AlPb2SbO6 (Fm-3m); r²SCAN; V/N: 12.0 Å3/atom
Zn3Li2O4 (Cmcm); r²SCAN; V/N: 10.8 Å3/atom
CdZr3 (P4/mmm); r2SCAN+rVV10; V/N: 22.3 Å3/atom
TcMoO5 (Pnma); r2SCAN+U; V/N: 14.9 Å3/atom